We ran hybrid DFT (HSE06) on SnSb (space group Pmna) and found that its formation energy is 0.14 eV/atom.

We ran RPA@r2SCAN on tetragonal Ge1 Ta2 (space group I4/mmm, #139) and found that its formation energy is -0.20 eV/atom.

We ran hybrid DFT (HSE06) on orthorhombic La6 Pb2 Sn1 (space group Amm2, #38) and found that its formation energy is -0.65 eV/atom.

When LiBiSi2O6 (space group R3) is calculated with AM05 (remark: doubtful: it includes the strain energy of another functional's geometry), the formation energy is -2.07 eV/atom.

We ran DFT-PBEsol on orthorhombic Al3 Sb2 Se1 (space group Immm, #71) and found that its formation energy is -0.18 eV/atom.

We ran DFT (r2SCAN) on rhombohedral Hg7 Se6 Te1 (space group R3m, #160) and found that its formation energy is -0.23 eV/atom.

When AgLiCdSiS4 (space group I-4) is calculated with MACE-MPA-0 (machine-learned potential), the formation energy is -0.72 eV/atom.

We ran DFT-PBEsol on trigonal Cu1 Ga2 Hf2 Ni3 (space group P3m1, #156) and found that its formation energy is -0.56 eV/atom.

We ran DFT (r2SCAN) on trigonal Ag1 Te2 Y1 (space group P-3m1, #164) and found that its formation energy is -1.09 eV/atom.

We ran DFT (r2SCAN) on trigonal ordered Hf<sub>0.5</sub>Zr<sub>0.5</sub>Sb<sub>0.5</sub>As<sub>0.5</sub> (space group P3m1, #156) and found that its formation energy is -1.04 eV/atom.

When monoclinic Cd1 S1 Se2 Te3 Zn5 (space group Pm, #6) is calculated with DFT-PBEsol, the formation energy is -0.51 eV/atom.

We ran DFT-PBEsol on tetragonal Cu1 K1 P1 S4 (space group I-4, #82) and found that its formation energy is -0.46 eV/atom.

When orthorhombic Ca1 Cu1 Rb1 S2 (space group Cmme, #67) is calculated with AM05, the formation energy is -1.12 eV/atom.

We ran WC on monoclinic Ge3 Hf2 Ti2 (space group C2/m, #12) (remark: doubtful: it includes the strain energy of another functional's geometry) and found that its formation energy is -0.52 eV/atom.

We ran MACE-MPA-0 (machine-learned potential) on orthorhombic In3 Sc1 Zr2 (space group Cmmm, #65) and found that its formation energy is -0.35 eV/atom.

When rhombohedral Mg2 S7 Zn5 (space group R3m, #160) is calculated with DFT (r2SCAN), the formation energy is -1.18 eV/atom.

We ran DFT-PBEsol on HfRuGe (space group Ima2) and found that its formation energy is -0.80 eV/atom.

When trigonal Hf1 O9 Sc2 Sr3 (space group P-3m1, #164) is calculated with DFT-PBEsol, the formation energy is -3.05 eV/atom.

When tetragonal Gd2 O7 Sc2 Sr1 (space group I4/mmm, #139) is calculated with PBE+U, the formation energy is -3.70 eV/atom.

We ran DFT (r2SCAN) on monoclinic ordered BaNa<sub>2</sub>SnSe<sub>0.5</sub>S<sub>2.5</sub>Te (space group Cm, #8) (remark: doubtful: it includes the strain energy of another functional's geometry) and found that its formation energy is -1.31 eV/atom.

We ran DFT-PBEsol on Sr3V2Se7 (space group I4/mmm) and found that its formation energy is -1.18 eV/atom.

We ran DFT (r2SCAN) on monoclinic Cu1 Ga1 Y1 (space group C2/m, #12) and found that its formation energy is -0.57 eV/atom.

We ran PET-OMat-S (machine-learned potential) on MoPtAgAl (space group F-43m) and found that its formation energy is 0.02 eV/atom.

We ran DFT-PBEsol on triclinic ordered Al<sub>0.75</sub>In<sub>0.25</sub>PS<sub>3</sub>Se (space group P1, #1) and found that its formation energy is -0.48 eV/atom.